Relaxed structures from a DFT study of interstitial Zn in Bi3SbTe6 (R-3m)

They can include metastable forms and reference structures, such as a clean host or a free molecule. Learned potentials proposed many of the starting structures, and made any amorphous part.

A periodic cell (Bi18Sb6Te36Zn), relaxed in r2SCAN+rVV10:
61
Lattice="-4.3691 -2.5225 -10.4233 8.7383 5.045 -10.4233 0 -15.1351 0" pbc="T T T"
Sb 4.405 -7.513 -18.9
Bi 4.343 -0.046 -18.845
Bi 2.204 -11.357 -17.147
Te 2.247 -6.347 -17.139
Te 4.371 -2.554 -17.083
Te 4.753 -9.73 -17.041
Te 2.067 0.778 -17.009
Te -0.012 -5.053 -14.269
Te 4.358 2.491 -14.261
Te -0.017 -12.69 -14.189
Te 2.219 -8.792 -14.194
Te 4.351 -5.131 -14.217
Te 6.587 -1.235 -14.194
Te 6.546 -8.753 -14.141
Te 2.114 -1.316 -14.148
Bi -2.191 -3.775 -12.563
Bi 2.189 -11.362 -12.519
Bi -2.198 -11.32 -12.499
Sb 4.364 -7.567 -12.484
Bi -0.023 -7.539 -12.479
Bi 2.173 -3.819 -12.459
Bi 6.568 -3.802 -12.547
Sb 0.02 -0.024 -12.458
Bi 4.37 -0.021 -12.467
Bi 6.544 3.773 -12.526
Te 2.146 -13.887 -10.481
Te -0.006 -10.094 -10.466
Te -2.202 -6.272 -10.487
Te 4.376 -2.551 -10.469
Te -0.022 -2.548 -10.485
Te -2.162 -13.84 -10.448
Te 4.388 -10.082 -10.417
Te 8.707 -10.074 -10.427
Te 2.162 -6.341 -10.431
Te 6.552 -6.327 -10.404
Te 6.499 1.275 -10.443
Zn 6.549 -8.819 -9.411
Bi -2.204 -8.803 -8.452
Bi -2.158 -16.369 -8.433
Bi 0.003 -12.613 -8.406
Bi 2.153 -8.833 -8.403
Bi 4.331 -5.052 -8.41
Sb -0.037 -5.04 -8.434
Bi 2.153 -1.282 -8.449
Bi 6.548 -1.28 -8.415
Sb 4.334 2.455 -8.444
Te 2.246 -11.386 -6.693
Te -2.22 -11.31 -6.733
Te -0.054 -7.489 -6.714
Te -2.157 -3.795 -6.715
Te 2.092 -3.797 -6.717
Te 0.033 -0.007 -6.664
Te 4.327 -0.008 -6.722
Te 3.989 -7.375 -6.468
Te 0.015 -10.089 -3.856
Te 2.229 -13.828 -3.801
Te -0.032 -2.579 -3.814
Te 2.041 -6.217 -3.746
Bi 0.058 -12.573 -2.052
Sb -0.022 -5.026 -2.017
Te -0.025 -7.52 -0.083

A periodic cell (Bi36Sb12Te72Zn, charge +2), relaxed in r2SCAN+rVV10:
121
Lattice="-4.3691 -12.6126 10.4233 -13.1074 2.5225 10.4233 -13.1074 -2.5225 -10.4233" pbc="T T T"
Te -15.367 -3.805 -6.675
Te -15.355 -6.283 -3.755
Te -17.486 -2.602 -3.764
Te -8.703 -2.559 -3.761
Te -13.098 -2.527 -3.842
Sb -8.678 -5.01 -2.184
Sb -17.489 -5.066 -2.057
Bi -13.111 -5.046 -2.096
Bi -19.691 -1.279 -2.087
Bi -15.287 -1.273 -2.09
Bi -10.95 -1.248 -2.087
Bi -15.316 -8.846 -2.036
Bi -6.638 -1.168 -1.881
Te -15.274 -3.796 -0.057
Te -17.424 -15.113 0.033
Te -15.289 -11.351 -0.018
Te -17.479 -7.571 -0.025
Te -13.093 -7.562 -0.032
Te -8.733 -7.565 0.012
Te -24.037 -3.785 0.027
Te -19.683 -3.8 -0.045
Te -10.914 -3.784 0.007
Te -6.573 -3.794 0.013
Sb -21.991 -2.611 1.792
Sb -12.963 -2.604 1.778
Bi -17.479 -2.583 1.906
Bi -21.842 -10.096 2.028
Sb -17.464 -10.077 1.98
Bi -13.105 -10.078 2
Bi -19.661 -6.313 2.012
Bi -15.295 -6.311 1.998
Sb -4.365 -2.516 2.01
Bi -19.653 -13.845 2.06
Bi -15.249 -13.84 2.063
Bi -24.052 -6.347 2.051
Bi -10.925 -6.306 2.061
Bi -6.543 -6.274 2.08
Bi -26.236 -2.522 2.086
Bi -8.711 -2.522 2.082
Te -19.671 -1.269 3.649
Te -17.456 -12.521 3.73
Te -24.1 -8.89 3.731
Te -19.59 -8.86 3.711
Te -15.341 -8.854 3.706
Te -10.838 -8.872 3.68
Te -6.65 -8.87 3.698
Te -21.858 -4.963 3.671
Te -17.469 -5.036 3.74
Te -4.358 -4.968 3.748
Te -13.109 -4.947 3.672
Te -23.947 -1.306 3.693
Te -15.276 -1.275 3.653
Te -11.012 -1.323 3.694
Te -6.482 -1.287 3.75
Te -21.84 -12.599 3.8
Te -13.064 -12.594 3.766
Te -26.215 -5.056 3.811
Te -8.743 -5.044 3.816
Zn -17.476 -0.013 4.437
Te -19.596 -11.315 6.649
Te -21.845 -7.56 6.58
Te -13.115 -7.573 6.622
Te -4.383 -7.573 6.613
Te -23.958 -3.743 6.632
Te -8.763 -0.019 6.586
Te -24.105 -11.321 6.656
Te -15.338 -11.313 6.662
Te -10.867 -11.325 6.714
Te -6.624 -11.328 6.717
Te -8.751 -7.652 6.696
Te -26.225 -7.636 6.667
Te -17.468 -7.631 6.663
Te -15.263 -3.762 6.702
Te -11.013 -3.771 6.674
Te -6.51 -3.767 6.671
Te -19.677 -3.739 6.661
Te -13.139 -0.076 6.697
Te -17.475 -0.001 7.011
Bi -21.854 -10.085 8.334
Bi -24.034 -6.312 8.328
Bi -19.669 -6.345 8.336
Sb -13.174 -2.573 8.35
Bi -8.757 -2.54 8.338
Bi -10.921 1.252 8.334
Sb -26.233 -10.093 8.371
Sb -17.477 -10.097 8.363
Bi -13.112 -10.061 8.397
Sb -8.744 -10.088 8.423
Bi -4.377 -10.061 8.382
Bi -15.276 -6.36 8.412
Bi -10.942 -6.33 8.395
Bi -6.555 -6.332 8.386
Bi -15.182 1.332 8.53
Bi -17.472 -2.636 8.562
Te -26.234 -12.618 10.383
Te -21.848 -12.613 10.357
Te -17.462 -12.615 10.371
Te -24.032 -8.809 10.369
Te -19.656 -8.818 10.373
Te -15.307 -8.838 10.419
Te -10.93 -8.831 10.428
Te -6.553 -8.83 10.423
Te -13.119 -5.051 10.424
Te -8.751 -5.046 10.409
Te -13.161 -12.591 10.457
Te -8.739 -12.6 10.455
Te -17.487 -5.105 10.459
Te -15.283 -1.276 10.451
Sb -21.837 -7.399 12.216
Bi -24.069 -11.323 12.33
Bi -19.64 -11.339 12.338
Sb -13.122 -7.579 12.416
Bi -15.329 -11.338 12.507
Bi -10.917 -11.329 12.485
Bi -17.483 -7.608 12.508
Bi -15.276 -3.793 12.482
Te -21.845 -10.079 14.086
Te -17.524 -10.12 14.226
Te -13.127 -10.018 14.167
Te -15.236 -6.362 14.168
Te -15.252 -8.798 17.093

A periodic cell (Bi36Sb12Te72Zn), relaxed in r2SCAN+rVV10:
121
Lattice="-4.3691 -12.6126 10.4233 -13.1074 2.5225 10.4233 -13.1074 -2.5225 -10.4233" pbc="T T T"
Te -13.103 -2.525 -10.414
Te -15.34 -3.805 -6.688
Te -13.097 -2.524 -3.8
Te -15.343 -6.274 -3.709
Te -17.475 -2.598 -3.729
Te -8.72 -2.601 -3.722
Bi -15.279 -8.816 -1.97
Sb -17.477 -5.047 -2.005
Bi -13.099 -5.023 -2.03
Sb -8.729 -5.03 -2.043
Bi -19.68 -1.284 -2.037
Bi -15.272 -1.278 -2.039
Bi -10.93 -1.274 -2.021
Bi -6.541 -1.271 -2.003
Te -15.296 -11.362 0.003
Te -21.844 -7.564 0.011
Te -17.475 -7.558 0.013
Te -13.074 -7.537 0.023
Te -19.666 -3.789 -0.006
Te -15.284 -3.781 -0.01
Te -10.894 -3.765 -0.024
Te -6.557 -3.763 0.015
Te -21.864 -0.019 -0.019
Te -17.473 -0.014 -0.022
Te -8.736 0.002 0.006
Te -8.729 -7.602 0.057
Bi -19.664 -13.863 2.035
Bi -15.268 -13.864 2.037
Bi -21.841 -10.101 2.038
Sb -17.485 -10.088 1.997
Bi -13.134 -10.078 2.022
Bi -24.034 -6.297 2.049
Bi -19.65 -6.298 2.044
Bi -15.3 -6.29 2.033
Bi -10.929 -6.257 2.034
Bi -26.203 -2.528 2.049
Sb -21.854 -2.537 1.991
Bi -17.475 -2.549 2.02
Sb -13.09 -2.516 1.986
Sb -4.358 -2.498 2.007
Bi -6.532 -6.264 2.052
Bi -8.733 -2.536 2.057
Te -17.47 -12.538 3.725
Sb -8.739 -10.097 3.699
Te -24.079 -8.864 3.734
Te -19.598 -8.863 3.732
Te -15.387 -8.866 3.711
Te -21.841 -4.972 3.735
Te -13.116 -4.925 3.713
Te -4.349 -4.918 3.731
Te -23.955 -1.295 3.733
Te -19.747 -1.337 3.7
Te -15.201 -1.339 3.7
Te -10.99 -1.296 3.735
Te -6.484 -1.285 3.737
Te -21.839 -12.611 3.795
Te -13.082 -12.605 3.778
Te -26.2 -5.036 3.812
Te -17.47 -5.04 3.794
Te -8.736 -5.032 3.817
Te -11.279 -8.6 3.899
Te -6.195 -8.617 3.922
Te -21.839 -7.565 6.637
Te -8.75 -0.011 6.625
Te -24.087 -11.321 6.69
Te -19.601 -11.316 6.685
Te -15.347 -11.306 6.698
Te -10.867 -11.317 6.707
Te -6.607 -11.322 6.706
Te -26.21 -7.626 6.712
Te -17.47 -7.617 6.709
Te -8.739 -7.625 6.706
Te -13.175 -7.527 6.711
Te -4.3 -7.527 6.71
Te -23.96 -3.754 6.693
Te -19.698 -3.755 6.715
Te -15.246 -3.758 6.729
Te -10.994 -3.753 6.699
Te -6.491 -3.75 6.699
Te -17.477 -0.08 6.711
Te -13.121 -0.084 6.7
Sb -26.231 -10.107 8.372
Bi -21.84 -10.093 8.374
Sb -17.457 -10.102 8.369
Bi -13.109 -10.078 8.42
Sb -8.741 -10.094 8.42
Bi -4.367 -10.077 8.415
Bi -24.018 -6.304 8.384
Bi -19.658 -6.309 8.389
Bi -10.941 -6.307 8.407
Bi -6.542 -6.305 8.405
Sb -13.116 -2.529 8.421
Bi -8.747 -2.52 8.385
Bi -15.301 1.246 8.407
Bi -10.922 1.235 8.393
Bi -15.298 -6.298 8.46
Bi -17.468 -2.531 8.461
Te -17.454 -12.609 10.388
Te -8.732 -12.594 10.419
Te -15.283 -8.843 10.435
Te -10.906 -8.831 10.419
Te -6.56 -8.832 10.413
Te -13.104 -5.039 10.448
Te -15.282 -1.261 10.448
Te -10.937 -1.273 10.415
Te -23.986 -8.808 10.466
Te -19.688 -8.816 10.469
Te -17.496 -5.056 10.489
Zn -21.833 -7.572 11.517
Bi -24.043 -11.396 12.429
Bi -19.639 -11.395 12.44
Sb -13.087 -7.57 12.424
Bi -15.306 -11.343 12.471
Bi -10.911 -11.345 12.458
Bi -17.437 -7.565 12.469
Bi -15.27 -3.768 12.477
Te -17.489 -10.103 14.22
Te -13.102 -10.022 14.154
Te -15.178 -6.354 14.151
Te -21.84 -10.533 14.301
Te -15.231 -8.796 17.124

A periodic cell (Bi36Sb12Te72Zn, charge +1, atomic moments summing to 0.6 μB), relaxed in r2SCAN+rVV10:
121
Lattice="-4.3691 -12.6126 10.4233 -13.1074 2.5225 10.4233 -13.1074 -2.5225 -10.4233" pbc="T T T"
Te -13.104 -2.525 -10.416
Te -15.345 -3.81 -6.687
Te -13.101 -2.523 -3.786
Te -15.349 -6.269 -3.712
Te -17.477 -2.599 -3.726
Te -8.733 -2.571 -3.729
Sb -8.734 -5.017 -2.09
Bi -15.282 -8.812 -1.987
Sb -17.483 -5.05 -2.005
Bi -13.107 -5.026 -2.029
Bi -19.679 -1.288 -2.035
Bi -15.282 -1.282 -2.033
Bi -10.936 -1.273 -2.012
Bi -6.536 -1.268 -1.994
Te -15.278 -11.353 0.008
Te -21.845 -7.567 0.01
Te -17.474 -7.564 0.006
Te -13.072 -7.554 0.016
Te -8.733 -7.554 -0.007
Te -19.665 -3.786 -0.005
Te -15.285 -3.782 -0.008
Te -10.9 -3.79 0.001
Te -6.562 -3.793 0.028
Te -8.74 -0.002 0.012
Bi -19.663 -13.865 2.042
Bi -15.276 -13.869 2.03
Bi -21.84 -10.098 2.045
Sb -17.48 -10.091 1.991
Bi -13.137 -10.09 2.024
Bi -24.034 -6.298 2.049
Bi -19.649 -6.297 2.04
Bi -15.298 -6.294 2.023
Bi -10.926 -6.261 2.048
Sb -21.853 -2.528 1.986
Bi -17.478 -2.543 2.015
Sb -13.089 -2.515 1.982
Sb -4.363 -2.505 2.009
Bi -6.541 -6.266 2.063
Bi -26.208 -2.53 2.05
Bi -8.734 -2.528 2.06
Sb -8.743 -10.096 3.311
Te -17.47 -12.539 3.722
Te -24.085 -8.864 3.733
Te -19.594 -8.863 3.728
Te -15.37 -8.866 3.711
Te -21.841 -4.969 3.727
Te -13.114 -4.945 3.718
Te -4.358 -4.942 3.737
Te -23.959 -1.295 3.728
Te -19.734 -1.315 3.708
Te -15.216 -1.326 3.708
Te -10.992 -1.297 3.738
Te -6.485 -1.288 3.741
Te -21.838 -12.611 3.798
Te -13.097 -12.611 3.777
Te -26.209 -5.042 3.804
Te -17.467 -5.041 3.786
Te -8.739 -5.03 3.819
Te -11.18 -8.672 3.961
Te -6.308 -8.687 3.98
Te -21.841 -7.569 6.607
Te -8.748 -0.012 6.632
Te -24.095 -11.339 6.662
Te -19.593 -11.337 6.659
Te -15.332 -11.326 6.697
Te -10.87 -11.321 6.725
Te -6.614 -11.322 6.719
Te -26.229 -7.627 6.675
Te -17.455 -7.623 6.681
Te -8.743 -7.633 6.715
Te -13.165 -7.539 6.702
Te -4.317 -7.537 6.693
Te -15.24 -3.755 6.729
Te -10.994 -3.753 6.704
Te -6.495 -3.751 6.699
Te -23.976 -3.736 6.659
Te -19.693 -3.737 6.681
Te -17.479 -0.065 6.703
Te -13.114 -0.08 6.708
Sb -26.248 -10.116 8.325
Bi -21.844 -10.116 8.325
Sb -17.454 -10.108 8.334
Bi -24.037 -6.294 8.327
Bi -19.649 -6.301 8.336
Bi -13.104 -10.074 8.428
Sb -8.74 -10.089 8.439
Bi -4.376 -10.078 8.411
Bi -10.939 -6.306 8.412
Bi -6.544 -6.305 8.405
Sb -13.113 -2.531 8.43
Bi -8.747 -2.521 8.39
Bi -15.301 1.243 8.416
Bi -10.924 1.229 8.397
Bi -15.299 -6.297 8.454
Bi -17.468 -2.535 8.456
Te -26.214 -12.611 10.42
Te -21.844 -12.61 10.411
Te -17.479 -12.599 10.419
Te -8.736 -12.605 10.428
Te -24.033 -8.832 10.4
Te -19.657 -8.836 10.41
Te -15.307 -8.834 10.448
Te -10.916 -8.83 10.428
Te -6.557 -8.832 10.418
Te -13.109 -5.042 10.443
Te -15.287 -1.265 10.445
Te -10.928 -1.266 10.427
Te -17.505 -5.063 10.476
Zn -21.849 -7.564 11.149
Bi -24.053 -11.387 12.437
Sb -13.095 -7.574 12.426
Bi -19.641 -11.389 12.457
Bi -15.301 -11.349 12.474
Bi -10.91 -11.344 12.469
Bi -17.445 -7.581 12.478
Bi -15.277 -3.774 12.468
Te -17.482 -10.109 14.225
Te -13.104 -10.022 14.157
Te -15.205 -6.354 14.152
Te -21.848 -10.403 14.371
Te -15.253 -8.811 17.108

A periodic cell (Bi36Sb12Te72Zn, charge +2), relaxed in r2SCAN+rVV10:
121
Lattice="-4.3691 -12.6126 10.4233 -13.1074 2.5225 10.4233 -13.1074 -2.5225 -10.4233" pbc="T T T"
Te -13.115 -2.526 -10.4
Te -15.362 -3.824 -6.635
Te -15.34 -6.257 -3.75
Te -13.096 -2.508 -3.84
Te -17.462 -2.562 -3.745
Te -8.709 -2.582 -3.736
Bi -15.288 -8.842 -2.069
Bi -13.113 -5.023 -2.058
Bi -10.937 -1.244 -2.096
Sb -8.762 -5.07 -2.048
Sb -17.472 -5.005 -2.018
Bi -19.676 -1.271 -2.032
Bi -15.265 -1.254 -2.047
Bi -6.565 -1.422 -1.872
Te -19.666 -11.362 0.026
Te -15.339 -11.373 -0.023
Te -21.849 -7.555 0.04
Te -17.453 -7.549 0
Te -13.113 -7.549 -0.017
Te -24.038 -3.781 0.032
Te -19.658 -3.781 0.019
Te -15.283 -3.769 0.003
Te -6.567 -3.819 0.028
Te -10.918 -3.722 -0.02
Te -21.85 -0.002 0.004
Te -8.754 -0.003 0.035
Te -4.369 -0.002 0.036
Bi -13.226 -10.169 1.921
Bi -10.918 -6.159 1.917
Sb -21.835 -2.505 2.032
Bi -17.476 -2.515 2.044
Sb -13.114 -2.478 2.016
Bi -19.66 -13.871 2.092
Bi -15.279 -13.882 2.054
Bi -21.842 -10.098 2.092
Sb -17.474 -10.084 2.069
Bi -24.037 -6.278 2.103
Bi -19.629 -6.269 2.095
Bi -15.248 -6.247 2.087
Bi -26.214 -2.527 2.066
Bi -8.74 -2.517 2.105
Sb -4.362 -2.531 2.089
Bi -6.625 -6.338 2.155
Te -10.866 -8.866 3.385
Te -15.351 -8.862 3.737
Te -17.473 -12.55 3.775
Te -13.11 -12.603 3.797
Te -24.094 -8.864 3.786
Te -19.604 -8.856 3.784
Te -6.636 -8.905 3.775
Te -21.842 -4.974 3.778
Te -17.466 -5.026 3.836
Te -13.093 -4.96 3.755
Te -4.403 -4.998 3.803
Te -23.979 -1.295 3.768
Te -19.719 -1.286 3.757
Te -15.243 -1.299 3.767
Te -11.001 -1.306 3.792
Te -6.513 -1.3 3.8
Te -21.847 -12.616 3.855
Te -26.226 -5.041 3.861
Te -8.779 -5.049 3.851
Zn -10.932 -8.826 5.94
Te -19.579 -11.311 6.648
Te -21.848 -7.567 6.59
Te -4.382 -7.554 6.638
Te -8.741 0.006 6.623
Te -24.085 -11.323 6.672
Te -15.309 -11.291 6.657
Te -6.635 -11.341 6.706
Te -26.201 -7.633 6.663
Te -17.445 -7.6 6.694
Te -13.119 -7.55 6.679
Te -8.721 -7.625 6.75
Te -15.235 -3.761 6.722
Te -23.972 -3.748 6.659
Te -19.709 -3.743 6.667
Te -10.982 -3.742 6.726
Te -6.482 -3.739 6.716
Te -13.111 -0.069 6.699
Te -17.495 0.001 6.65
Te -10.854 -11.342 6.76
Sb -17.456 -10.105 8.344
Bi -19.698 -6.317 8.349
Sb -26.23 -10.111 8.388
Bi -21.848 -10.094 8.353
Bi -4.405 -10.11 8.353
Bi -24.026 -6.317 8.373
Bi -17.475 -2.513 8.383
Sb -13.122 -2.513 8.442
Bi -8.739 -2.492 8.402
Bi -15.31 1.225 8.412
Bi -10.925 1.248 8.4
Bi -13.143 -10.101 8.501
Sb -8.7 -10.123 8.548
Bi -10.93 -6.25 8.509
Bi -6.429 -6.227 8.545
Bi -15.404 -6.247 8.568
Te -21.833 -12.609 10.42
Te -17.46 -12.606 10.423
Te -19.609 -8.854 10.403
Te -24.018 -8.841 10.393
Te -21.827 -5.038 10.408
Te -17.504 -5.042 10.447
Te -15.303 -8.841 10.459
Te -10.923 -8.831 10.477
Te -13.113 -5.035 10.471
Te -15.307 -1.27 10.464
Sb -21.711 -7.671 12.29
Bi -19.637 -11.369 12.467
Bi -24.037 -11.346 12.46
Bi -15.31 -11.347 12.518
Bi -10.909 -11.335 12.513
Bi -17.466 -7.594 12.531
Sb -13.102 -7.567 12.496
Bi -15.29 -3.76 12.535
Te -21.839 -10.03 14.145
Te -13.122 -10.038 14.214
Te -15.252 -6.345 14.224
Te -17.497 -10.106 14.28
Te -15.244 -8.807 17.095

A periodic cell (Bi18Sb6Te36Zn, charge +2), relaxed in r2SCAN+rVV10:
61
Lattice="-4.3691 -2.5225 -10.4233 8.7383 5.045 -10.4233 0 -15.1351 0" pbc="T T T"
Sb 4.348 -7.537 -18.895
Bi 4.39 0.007 -18.812
Te 4.367 -9.976 -17.131
Te 2.251 -6.298 -17.144
Te 4.381 -2.504 -17.08
Te 2.27 -13.791 -16.846
Te 4.402 -12.561 -14.313
Te 2.214 -8.734 -14.269
Te 6.523 -8.729 -14.26
Te 6.624 -1.233 -14.267
Te -0.043 -12.627 -14.236
Te 0.007 -5.042 -14.224
Te 4.363 -5.046 -14.234
Te 2.121 -1.246 -14.234
Sb -0.032 -15.12 -12.576
Bi 2.168 -11.285 -12.609
Bi 6.639 -11.268 -12.577
Sb 4.382 -7.482 -12.61
Bi 4.388 0.002 -12.608
Bi -2.192 -11.316 -12.475
Bi 0.019 -7.546 -12.47
Bi -2.157 -3.77 -12.468
Bi 2.182 -3.76 -12.474
Bi 6.555 -3.73 -12.471
Te 2.14 -13.867 -10.53
Te 0.015 -10.078 -10.45
Te 4.371 -9.996 -10.524
Te 4.361 -2.466 -10.451
Te 6.603 1.267 -10.526
Te -2.161 -13.837 -10.442
Te -2.215 -6.271 -10.442
Te 2.183 -6.303 -10.443
Te 6.542 -6.302 -10.442
Te 0.016 -2.471 -10.442
Te 8.713 -2.477 -10.444
Zn 4.373 -12.572 -10.146
Sb -0.013 -5.027 -8.476
Bi -2.205 -16.375 -8.411
Bi -0.043 -12.608 -8.392
Bi -2.185 -8.804 -8.425
Bi 2.173 -8.771 -8.41
Bi 6.541 -8.763 -8.385
Bi 4.361 -5.008 -8.425
Bi 2.139 -1.255 -8.391
Bi 6.57 -1.252 -8.412
Sb 4.364 -12.582 -7.53
Te -2.249 -11.349 -6.719
Te 0.012 -7.462 -6.723
Te 4.363 -7.515 -6.654
Te -2.116 -3.795 -6.71
Te 2.124 -3.796 -6.716
Te -0.028 -15.119 -6.642
Te 2.105 -11.276 -6.456
Te 4.368 -0.056 -6.457
Te 2.201 -13.833 -3.779
Te -0.018 -10.037 -3.802
Te 2.153 -6.263 -3.814
Te 0.04 -2.546 -3.834
Sb 0.053 -5.024 -2.189
Bi -0.002 -12.547 -2.046
Te -0.007 -15.105 -0.029

A periodic cell (Bi18Sb6Te36Zn), relaxed in r2SCAN+rVV10:
61
Lattice="-4.3691 -2.5225 -10.4233 8.7383 5.045 -10.4233 0 -15.1351 0" pbc="T T T"
Te 4.341 -4.977 -20.775
Sb 4.376 -7.536 -18.81
Bi 4.364 0.002 -18.767
Te 2.126 -13.879 -17.097
Te 4.375 -10.011 -17.084
Te 2.235 -6.299 -17.087
Te 4.377 -2.501 -17.003
Te 4.395 -12.561 -14.295
Te 0.029 -5.005 -14.291
Te 2.26 -8.754 -14.206
Te 6.533 -8.758 -14.204
Te 4.397 -5.053 -14.208
Te 2.147 -1.157 -14.25
Te 6.64 -1.185 -14.196
Te -0.103 -12.638 -14.097
Bi 2.214 -11.316 -12.501
Bi 0.017 -7.518 -12.501
Sb 4.392 -7.522 -12.475
Bi -2.132 -3.749 -12.525
Bi 2.211 -3.707 -12.545
Bi 4.4 0.073 -12.529
Bi 6.611 3.808 -12.545
Bi 6.543 -3.724 -12.437
Sb 0.065 -0.02 -12.397
Bi -2.234 -11.355 -12.23
Te 4.435 -10.085 -10.519
Te 2.195 -6.212 -10.518
Te 2.192 -13.823 -10.435
Te 0.019 -10.052 -10.435
Te -2.163 -6.289 -10.432
Te 6.569 -6.271 -10.433
Te -4.333 -2.525 -10.43
Te 0.015 -2.494 -10.431
Te 4.362 -2.446 -10.434
Te 6.568 1.296 -10.436
Te -2.163 -13.897 -10.349
Bi 2.264 -8.754 -8.647
Sb -0.034 -4.963 -8.458
Sb 4.405 2.493 -8.462
Bi 0.011 -12.587 -8.367
Bi -2.173 -8.786 -8.364
Bi 6.6 -8.817 -8.428
Bi 4.376 -4.966 -8.432
Bi -2.18 -1.268 -8.328
Bi 2.16 -1.224 -8.345
Bi 6.532 -1.211 -8.331
Te 2.313 -11.234 -6.766
Te 0.146 -7.478 -6.759
Te -2.227 -11.351 -6.66
Te 4.38 -7.537 -6.728
Te 2.125 -3.788 -6.675
Te 0.001 -15.1 -6.581
Te -2.116 -3.817 -6.623
Te 4.353 0.114 -6.626
Zn 2.236 -8.799 -5.236
Te 2.273 -13.797 -3.764
Te 0.048 -2.569 -3.823
Te 0.02 -10.052 -3.719
Te 2.092 -6.35 -3.675
Bi 0.019 -12.611 -2.014
Sb -0.007 -4.949 -1.982

A periodic cell (Bi18Sb6Te36Zn, charge +1, net moment 1 μB), relaxed in HSE06:
61
Lattice="-4.3691 -2.5225 -10.4233 8.7383 5.045 -10.4233 0 -15.1351 0" pbc="T T T"
Sb 4.354 -7.537 -18.913
Bi 4.404 0.026 -18.853
Te 4.377 -9.958 -17.185
Te 2.249 -6.32 -17.2
Te 4.371 -2.492 -17.125
Te 2.442 -13.693 -16.94
Te -0.028 -12.639 -14.23
Te 4.427 -12.548 -14.247
Te 2.226 -8.76 -14.232
Te 6.525 -8.748 -14.229
Te 0.007 -5.067 -14.208
Te 4.365 -5.056 -14.207
Te 2.121 -1.221 -14.231
Te 6.605 -1.208 -14.234
Sb -0.023 -15.115 -12.594
Bi 2.194 -11.31 -12.574
Sb 4.387 -7.5 -12.603
Bi 4.382 0.035 -12.574
Bi -2.2 -11.319 -12.492
Bi 6.612 -11.283 -12.535
Bi 0.022 -7.537 -12.472
Bi -2.141 -3.77 -12.492
Bi 2.176 -3.761 -12.491
Bi 6.565 -3.731 -12.471
Te 2.163 -13.854 -10.509
Te -2.176 -13.842 -10.476
Te 0.005 -10.094 -10.467
Te 4.377 -10.034 -10.498
Te -2.195 -6.283 -10.483
Te 2.194 -6.291 -10.48
Te 6.54 -6.277 -10.483
Te 0.001 -2.48 -10.475
Te 4.341 -2.468 -10.463
Te 6.578 1.287 -10.499
Zn 4.369 -12.58 -9.767
Sb -0.012 -5.023 -8.489
Bi -2.18 -16.359 -8.437
Bi -0.052 -12.6 -8.413
Bi -2.21 -8.799 -8.448
Bi 2.157 -8.773 -8.435
Bi 6.564 -8.761 -8.428
Bi 4.355 -5.034 -8.449
Bi 2.139 -1.263 -8.411
Bi 6.561 -1.265 -8.435
Sb 4.357 -12.587 -7.16
Te -2.273 -11.348 -6.762
Te -0.009 -7.457 -6.776
Te -2.097 -3.792 -6.761
Te 2.117 -3.814 -6.765
Te -0.016 -15.108 -6.664
Te 4.367 -7.53 -6.701
Te 1.931 -11.186 -6.495
Te 4.359 -0.254 -6.495
Te 2.212 -13.82 -3.789
Te -0.04 -10.028 -3.786
Te 2.146 -6.256 -3.783
Te 0.025 -2.538 -3.805
Sb 0.039 -5.014 -2.181
Bi 0.002 -12.532 -2.067
Te -0.01 -7.517 -0.057
Te 0.021 -15.09 -0.041

A periodic cell (Bi18Sb6Te36Zn, charge +1, net moment 1 μB), relaxed in DD-RSH-CAM:
61
Lattice="-4.3691 -2.5225 -10.4233 8.7383 5.045 -10.4233 0 -15.1351 0" pbc="T T T"
Sb 4.356 -7.535 -18.91
Bi 4.404 0.026 -18.844
Te 4.377 -9.957 -17.159
Te 2.248 -6.321 -17.173
Te 4.372 -2.489 -17.091
Te 2.448 -13.69 -16.91
Te -0.029 -12.638 -14.253
Te 4.431 -12.546 -14.276
Te 2.222 -8.761 -14.261
Te 6.528 -8.747 -14.255
Te 2.122 -1.222 -14.254
Te 6.602 -1.211 -14.263
Te 0.005 -5.08 -14.231
Te 4.366 -5.048 -14.238
Sb -0.032 -15.121 -12.601
Bi 2.194 -11.31 -12.582
Sb 4.385 -7.494 -12.612
Bi 4.382 0.035 -12.582
Bi -2.202 -11.319 -12.503
Bi 6.614 -11.282 -12.541
Bi 0.021 -7.542 -12.477
Bi -2.14 -3.77 -12.5
Bi 2.175 -3.763 -12.502
Bi 6.56 -3.728 -12.477
Te 2.145 -13.865 -10.518
Te -2.175 -13.841 -10.475
Te 0.005 -10.094 -10.466
Te 4.377 -10.013 -10.504
Te -2.195 -6.284 -10.483
Te 2.195 -6.291 -10.481
Te 6.539 -6.277 -10.483
Te 0.002 -2.48 -10.474
Te 4.341 -2.468 -10.463
Te 6.596 1.277 -10.505
Zn 4.369 -12.58 -9.776
Sb -0.01 -5.022 -8.486
Bi -2.178 -16.358 -8.427
Bi -0.054 -12.6 -8.404
Bi -2.212 -8.798 -8.44
Bi 2.159 -8.771 -8.426
Bi 6.564 -8.761 -8.419
Bi 4.356 -5.036 -8.44
Bi 2.139 -1.265 -8.401
Bi 6.564 -1.264 -8.425
Sb 4.36 -12.586 -7.143
Te -2.272 -11.344 -6.733
Te -0.01 -7.457 -6.749
Te 4.37 -7.529 -6.667
Te -2.097 -3.793 -6.735
Te 2.121 -3.816 -6.736
Te -0.014 -15.107 -6.634
Te 1.931 -11.187 -6.475
Te 4.359 -0.255 -6.474
Te 2.2 -13.827 -3.817
Te -0.053 -10.023 -3.808
Te 2.154 -6.259 -3.814
Te 0.027 -2.536 -3.83
Sb 0.043 -5.019 -2.19
Bi 0.003 -12.531 -2.075
Te -0.01 -7.516 -0.057
Te 0.021 -15.089 -0.039
